We ran DFT (r2SCAN) on a neutral vacancy on the titanium sublattice (VTi) in cubic dititanium carbide (24-atom cell) and found that its electronic DOS in a window of about ±0.4 eV centered on the Fermi energy is 0.644 states/eV per atom.